Calculated properties

Mg3ZnTe4 (P-43m), Al on Zn's site
functional: r²SCAN+rVV10 with HSE06 band edges
number of unpaired electrons in the +1 charge state: 0.00
number of unpaired electrons in the 0 charge state: 1
number of unpaired electrons in the -1 charge state: 0.00